a-In–Ga–Zn–O with cation ratio In:Ga:Zn = 3:2:1, O atom (neighbours Ga at 1.83 Å (which has 4 O), Zn at 2.06 Å (4 O), In at 2.14 Å (5 O), Zn at 2.16 Å (5 O); 2.58 Å from the defect) at an O vacancy (charge +2; the missing O was bonded to 2 In and 1 Ga; nearest metals In at 2.2 Å, Ga at 2.3 Å, In at 2.6 Å, In at 3.0 Å and Ga at 3.4 Å)
functional: r2SCAN meta-GGA
remark: such values missed their lab check; a learned potential made the glass
¹⁷O C_Q: 2.58 MHz
EFG asymmetry parameter η: 0.62

bixbyite In2O3 (Ia-3), Si on In's site next to interstitial O, charge +1, on the In site with 6 O at 2.13 to 2.23 Å
functional: r2SCAN meta-GGA
remark: such values missed their lab check
initial-state O 1s core-level binding energy shift relative to the pristine crystal for an atom 0.9 Å from the defect center: 2.15 eV
initial-state O 1s core-level binding energy shift relative to the pristine crystal for an atom 1.9 Å from the defect center: 0.37 eV
initial-state O 1s core-level binding energy shift relative to the pristine crystal for an atom 2.0 Å from the defect center: 0.59 eV
initial-state O 1s core-level binding energy shift relative to the pristine crystal for an atom 2.1 Å from the defect center: 2.39 eV
initial-state O 1s core-level binding energy shift relative to the pristine crystal for an atom 2.2 Å from the defect center: 0.72 eV
initial-state O 1s ΔBE referenced to the defect-free host (1 atom, distance to defect center 2.5 Å, algebraic minimum over 2 nonequivalent sites at that distance): -0.21 eV

α-cristobalite SiO2(101) with 4.9 single silanols per nm², band of the Si-O stretch of O bonded to Hf and Si (mixed with the Hf-O stretch of O bonded to Hf and Si; motion of the slab's own bonds; one mode per cell) at the reacting site before the step O-Hf(C5H5)(NMe2)2* → O-HfH(C5H5)(NMe2)* + MeN=CH2 (earlier: HfCp(NMe2)3 binds at O-H and loses NMe2 as HNMe2), 1.6 nm² cell
functional: r2SCAN+rVV10
remark: such values missed their lab check in r2SCAN+rVV10
harmonic frequency: 1055 1/cm
ν̃_harm with H replaced by ²H: 1052 1/cm

SiC (P63mc), Al on C's site at the triple Shockley stacking fault (5,3) on (0001), 4H polytype, Zhdanov numbers counted towards the Si face, charge -1
functional: PBEsol on rescaled r2SCAN geometries (VASP)
remark: not checked against measurements; uncertain by about 0.01 eV from the potential step across the fault
energy change on moving the guest from a bulk cubic site on its lower-energy side of the polar fault to the site nearest the fault plane (negative if bound): 0.001 eV

t-HfO$_{2}$ (space group P42/nmc) co-doped with 3.12% Al and 3.12% Sc on cation sites plus 1.56% compensating V_O per O site, stress-free, Hf$_{30}$AlScO$_{63}$ SQS supercell, one configuration
functional: r2SCAN meta-GGA
remark: not checked against measurements; the tetragonal cell is distorted, and is tetragonal only on average
min(a$_{pc}$, b$_{pc}$, c$_{pc}$): 5.063 Å
middle pseudocubic lattice parameter: 5.087 Å
maximum pseudocubic lattice parameter: 5.189 Å

O vacancy with two H inside, in amorphous GaZnO (cation ratio Ga:Zn = 5:1), site average
functional: HISS + transition-state theory with r2SCAN prefactors
remark: a learned potential made the glass; not checked against measurements
log10 of the lowest-barrier hop rate per second, two H on metals → H$_{2}$, charge 0, 100 °C: -8.5
log10 of the lowest-barrier hop rate per second, two H on metals → H$_{2}$, charge 0, 250 °C: -2.3
log10 of the lowest-barrier hop rate per second, two H on metals → H$_{2}$, charge 0, 400 °C: 1.1

amorphous InGaZnO4, Ga atom (bonded to 5 O; 3.44 Å from the defect) at interstitial H (charge -1; as a hydroxyl; nearest metals Zn at 2.6 Å, Zn at 2.7 Å, In at 2.7 Å, In at 2.9 Å and Zn at 3.4 Å)
functional: r2SCAN meta-GGA
remark: not checked against measurements; a learned potential made the glass; it may ionize in a larger cell; metals trap two of the electrons, and in HSE06 such forms are almost never as stable as charge +1; without the cell's charged background, about 0.2 eV higher per unit of positive charge; with the core hole its sign may differ
initial-state contribution to the Ga 1s binding energy shift from the average over Ga atoms in the defect-free film: 0.01 eV
initial-state contribution to the Ga 1s binding energy shift, referenced to the same atom with no defect present: -0.06 eV

AlRhLi$_{2}$ (F$\bar{4}$3m, No. 216)
functional: r2SCAN + SOC
remark: not checked against measurements
ballistic conductance per unit area across the (001) plane: 0.799 ×10¹⁵ S/m²
ballistic conductance per unit area across the (110) plane: 0.754 ×10¹⁵ S/m²
ballistic conductance per unit area across the (111) plane: 0.762 ×10¹⁵ S/m²
direction-averaged specific Sharvin conductance: 0.775 ×10¹⁵ S/m²

hydroxylated ($\bar{1}$11) face of monoclinic-phase HfO$_{2}$ bearing 2.3 terminal and 2.3 bridging OH groups per square nanometer, C atom (in C9H17HfN2; bonded to H, 2 C and Hf; one of 5 alike) of the adsorbed product of the step O-H* + HfCp(NMe2)3 → O-Hf(C5H5)(NMe2)2* + HNMe2, surface coverage 0.76 nm⁻²
functional: PBEsol ΔSCF on r2SCAN+rVV10 geometries
remark: its lab check passed, but had no case like this; the product may have lower forms
C 1s binding energy (referenced to the vacuum level of the adsorbate-free surface, calibrated to one measured line): 289.65 eV

SiI2OC(CH3)(CHC(CH3)(O)) adsorbed on Ni/Si-terminated NiSi(111)
functional: optB88-vdW//rev-vdW-DF2
remark: the same calculation in rev-vdW-DF2 missed its lab check; some starts fell apart, so it may be short-lived
ΔE$_{form}$ against gas-phase CH$_{4}$, H$_{2}$O, SiH$_{4}$, HI and H$_{2}$: 0.30 eV

elementary step *MoCl$_{4}$ + *AlH$_{2}$ → *AlH$_{2}$Cl + *MoCl$_{3}$ on the Mo(110) surface
functional: optB88-vdW//rev-vdW-DF2
remark: the same calculation in rev-vdW-DF2 missed its lab check; only an estimate, as no saddle converged
barrier height from the separately adsorbed reactants: 0.77 eV

Cl-covered Si(001)-2×1, band of the antisymmetric Si-Cl stretch of Cl bonded to Si (2 modes per cell) at the reacting site after the step SiCl2(g) + Cl* → SiCl3* (at a surface Si atom), 2.4 nm² cell
functional: r2SCAN+rVV10
remark: not checked against measurements; this method's intensities are noisy on Si and Ge, and weak ones by twofold or more; the product may have lower forms
integrated IR absorption intensity per cell, polarised along the surface normal: 31 km/mol

a-Al$_{2}$O$_{3}$ (7.2 F/nm²), C atom (bonded to H, 2 C and N; one of 2 alike) of intact adsorbed SiH3(NiPr2), surface coverage 0.90 nm⁻²
functional: HSE06 ΔSCF on r2SCAN+rVV10 geometries
remark: not checked against measurements; one small patch, and a learned potential made the glass; the surface is metastable, as it has a lower form; a bond of the surface opens
core-level C 1s binding-energy shift (relative to C bonded to H, N and 2 C in gaseous SiH3(NiPr2)): 1.01 eV

near-surface H out-diffusion in tetragonal MoSi$_{2}$(112) (Si-terminated), the most weakly bound atom of an adsorbed layer of 9.7 H atoms/nm² (8 per cell), with the others left on the surface, from its most stable site up to 2.15 Å deep to that on the surface, no tunneling
functional: BEEF-vdW + harmonic transition-state theory on rescaled rev-vdW-DF2 geometries and vibrations
remark: not checked against measurements
log₁₀[k(200 °C)/s⁻¹]: 9.1
log₁₀[k(300 °C)/s⁻¹]: 9.9
log₁₀[k(400 °C)/s⁻¹]: 10.4

a-In–Ga–Zn–O with cation ratio In:Ga:Zn = 1:3:2, O atom (neighbours Ga at 1.87 Å (which has 5 O), Ga at 1.90 Å (4 O), Zn at 1.98 Å (4 O); 3.96 Å from the defect) at an O vacancy (charge +2; the missing O was bonded to 1 In, 1 Ga and 1 Zn; nearest metals In at 2.2 Å, Ga at 2.5 Å, Zn at 2.7 Å, Zn at 3.0 Å and Ga at 3.8 Å)
functional: r2SCAN ΔSCF
remark: not checked against measurements; a learned potential made the glass; includes a lasting rearrangement of the glass; without the cell's charged background, about 0.2 eV higher per unit of positive charge
O 1s binding energy relative to the average for oxygen in the defect-free film: 0.25 eV

*COOH → *CO + *OH on the Si-terminated (111) facet of CoSi$_{2}$
functional: rev-vdW-DF2
remark: this method missed its lab check
activation barrier relative to the adsorbed reactant: 0.73 eV